First-principles data

Formula & Space group & Functional & Remark & Voigt–Reuss–Hill shear modulus [GPa] & E_Hill [GPa] & c11 [GPa] & c12 [GPa] & νH & Empirical-model Hv [GPa] \\
\hline
In3PAsSb & P3m1 & GGA-PBEsol & doubtful: the k-mesh, or the interpolation on it, may be too coarse & 21.45 & 56.64 & 82.36 & 42.99 & 0.321 & 3.238 \\